LDA run on Heusler Fe2VSn (remark: in its own antiferromagnetic order) finished: magnetic moment per atom = 0.00 Bohr magnetons per atom